Sr3Au2Zn9 (space group Immm, no. 71) | r2SCAN | volume-normalised absorption cross-section of a small spherical particle in water over 400–700 nm 19 μm²/μm³ | volume-normalised absorption cross-section of a small spherical particle in water over 700–1350 nm 4.0 μm²/μm³
epsilon-HfH2 (space group I4/mmm) | r2SCAN | volume-normalised absorption cross-section of a small spherical particle in water over 400–700 nm 17 μm²/μm³ | volume-normalised absorption cross-section of a small spherical particle in water over 700–1350 nm 5.9 μm²/μm³